First-principles data

Q: What does r2SCAN meta-GGA give for the recoil ejection of Cu from the surface of bare Cu(110) (kick along the outward normal to the Cu atom, which has 11 Cu-Cu bonds to the surface and lies 1.14 Å below the highest atom, 0.72 nm² cell at 0 K)?
A: The mean length of its Cu-Cu bonds to the surface (before the kick) is 2.52 Å, the Bader charge of the kicked Cu (before the kick) is -0.01 e and the mean Bader charge of the Cu bonded to it (before the kick) is 0.00 e.